Simulation summary

Task: estimate the RPBE//rev-vdW-DF2 result for bond scission in SiH₂Cl₂* yielding SiHCl₂* + H* on Si-terminated NbSi₂(101̄2) after adsorption of an additional 13.7 Si atoms nm⁻² (lateral cell area: 1.53 nm²) (remark: the surface itself rearranges; the layer has a lower arrangement that the search missed).
Answer: reverse barrier referenced to the products adsorbed separately 1.76 eV

Q: What does optB88-vdW//rev-vdW-DF2 give for the elementary step CoCl₂* → CoCl* + Cl* on the Si termination of CoSi₂(111) at 6.3 nm⁻² I precoverage (lateral cell area: 1.12 nm²) (remark: the same calculation in rev-vdW-DF2 missed its lab check on clean surfaces' barriers; the layer has a lower arrangement that the search missed; the saddle has no imaginary mode on a rigid slab; counts from the reactant's rearranged layer; the top may be too high, as its layer is in a higher form than the reactant's)?
A: The reverse barrier referenced to the products adsorbed separately is 1.53 eV, the transition-state energy relative to the gas-phase reactant is -1.55 eV and the ETS(covered) − ETS(clean), both relative to the gas phase is 1.56 eV.

Q: What does optB88-vdW//rev-vdW-DF2 give for Cl loss from adsorbed Al(CH₃)₂Cl to give Al(CH₃)₂* and Cl* on Al/Co-terminated CoAl(110) with 14.3 atoms/nm² of predeposited Al (lateral cell area: 0.91 nm²) (remark: the same calculation in rev-vdW-DF2 missed its lab check on clean surfaces' barriers; an adsorbed state may be short-lived; further bonds break past the saddle)?
A: The reverse barrier referenced to the products adsorbed separately is 0.07 eV.

Task: estimate the RPBE//rev-vdW-DF2 result for cleavage of SiH₃Cl* into SiH₃* + Cl* on a Mo₃Si(110) slab terminated by Si and pre-covered by 3.7 N(CH₃)₂ per nm² (lateral cell area: 1.35 nm²) (remark: the layer rearranges into a higher form than its reference, and a lower one may exist; the search may have missed a lower arrangement of the layer; the top lies below the separated reactants or products).
Answer: reverse barrier referenced to the products adsorbed separately -0.29 eV, transition-state energy relative to the gas-phase reactant 0.36 eV and ETS(covered) − ETS(clean), both relative to the gas phase 0.97 eV

Q: What does rev-vdW-DF2 give for H₂(ads) → 2 H(ads) on Ir(211) with 9.1 preadsorbed O atoms per nm² (lateral cell area: 1.09 nm²) (remark: this method missed its lab check on clean surfaces' barriers; the layer rearranges into a lower form than its reference; the layer has a lower arrangement that the search missed; the search may have missed a lower arrangement of the layer; the saddle is mainly another motion than the bond's breaking)?
A: The reverse barrier referenced to the products adsorbed separately is 0.85 eV.

Task: estimate the optB88-vdW//rev-vdW-DF2 result for the reaction RhF* → Rh* + F* on Rh(111) precovered with 11.9 Zn per nm² (1.01 nm² cell) (remark: the same calculation in rev-vdW-DF2 missed its lab check on clean surfaces' barriers; the surface itself rearranges; the layer rearranges into a higher form than its reference, and a lower one may exist).
Answer: reverse barrier referenced to the products adsorbed separately 0.35 eV

Q: What does r²SCAN+rVV10//rev-vdW-DF2 give for the reaction C6H6* → cyclo[CCHCHCHCHCH]* + H* on Ru/Si-terminated CsCl-type RuSi(110) precovered with 14.4 Si per nm² (lateral cell area: 0.97 nm²) (remark: the same calculation in rev-vdW-DF2 missed its lab check on clean surfaces' barriers; the surface itself rearranges)?
A: The reverse barrier referenced to the products adsorbed separately is 1.36 eV.

Q: What does rev-vdW-DF2 give for SiH₄* → SiH₃* + H* on Ni/Si-terminated NiSi(111) with 1.9 (EtCp) per nm² already adsorbed (lateral cell area: 1.54 nm²) (remark: this method missed its lab check on clean surfaces' barriers; the saddle has no imaginary mode on a rigid slab)?
A: The reverse barrier referenced to the products adsorbed separately is 1.36 eV and the transition-state energy relative to the gas-phase reactant is -0.11 eV.